First-principles data

monoclinic ZrPb₂O₅ [P2₁/c]
functional: r²SCAN+rVV10
magnetic moment: 0.00 μB per atom

Li2Ni2(SO4)3 [Pbcn]
functional: r²SCAN+U
magnetic moment: 0.00 μB per atom

AgGa2ZrO6 [Pc]
functional: DFT-r2SCAN
remark: the magnetic order is undecided
magnetic moment: 0.01 μB per atom

CdGeN2 [Pna21]
functional: r²SCAN+rVV10
magnetic moment: 0.00 μB per atom

tetragonal ordered Sr₁.₅Ca₀.₅AlRuO₆ [P4₂/nnm]
functional: DFT-r2SCAN
magnetic moment: 0.00 μB per atom

orthorhombic Ga₂SiTe₅ [Pmmn]
functional: r²SCAN+rVV10
magnetic moment: 0.00 μB per atom

tetragonal Fe₁₇Rb₁₃O₃₂ [I4̄]
functional: DFT-HSE06
remark: the magnetic order is undecided
magnetic moment: 0.08 μB per atom

tetragonal CoCu₅Ca₂O₈ [P4̄m2]
functional: r²SCAN+U
magnetic moment: 0.00 μB per atom